First-principles data

Task: estimate the rev-vdW-DF2 result for the reaction N2H4* → NH2NH* + H* on Mo(110) precovered with 2.3 (Cp) per nm² (1.75 nm² cell) (remark: this method missed its lab check on clean surfaces' barriers; the barrier may be too high, as the path starts above the reactants' lowest state; the clean surface's cell may differ in width).
Answer: change in transition-state energy from the clean surface, with both energies relative to the gas 0.45 eV

Q: What does r2SCAN+rVV10//rev-vdW-DF2 give for the reaction Ru(EtCp)(dmpd)* → Ru(EtCp)* + dmpd* on Ru(0001) precovered with 0.6 (EtCp) per nm² (1.59 nm² cell, dmpd: 2,4-dimethylpentadienyl) (remark: the same calculation in rev-vdW-DF2 missed its lab check on clean surfaces' barriers; only an estimate, as no saddle converged; the clean surface's value is doubtful)?
A: The change in transition-state energy from the clean surface, with both energies relative to the gas is 0.35 eV.

Q: What does r2SCAN+rVV10//rev-vdW-DF2 give for HCOO(ads) → CO$_2$(ads) + H(ads) on Rh(111) at a F precoverage of 11.9 nm⁻² (slab cell with a surface area of 1.01 nm²) (remark: the same calculation in rev-vdW-DF2 missed its lab check on clean surfaces' barriers; the barrier may be too high, as the path starts above the reactants' lowest state; the saddle is mainly another motion than the bond's breaking; the slab's lower magnetic state isn't used; it binds differently on the clean surface)?
A: The change in transition-state energy from the clean surface, with both energies relative to the gas is 1.50 eV.